| Formula | Symmetry | Method | E_form [eV per atom] |
|---|---|---|---|
| gallium nitride (Ga₇N₆) | P3m1 | r²SCAN | -0.54 |
| silicon disulfide | Ibam | HSE06 | -0.76 |